Simulation summary

VRh2, (100) film, about 10 Å thick, with Cu for the outermost Rh; r2SCAN meta-GGA; theoretical energy gap: 0.00 eV